Calculated properties

| Compound | System | Theory | Remark | log10 S at 400 °C (S being the uptake rate on bare Si divided by that on SiOCH) | log10 S at 500 °C (S being the uptake rate on bare Si divided by that on SiOCH) |
|---|---|---|---|---|---|
| bare Si(100), with buckled dimers (p(2×2)) versus methylated amorphous SiO2 (a model of SiOCH), with 2.8 Si-CH3 and 1.4 OH per nm² | initial uptake of methylsilane with no inhibitor, precursor at 10 Pa | transition-state theory on rev-vdW-DF2//r2SCAN+rVV10 (no better than guessing on published processes) | this method missed its lab check on sticking probabilities; first steps on ideal surfaces, not a film's selectivity; one patch of a glass that a learned potential made; the slab may have a lower form; this approach missed its lab check on selectivity; uptake on bare Si may be too low | 10.3 | 8.6 |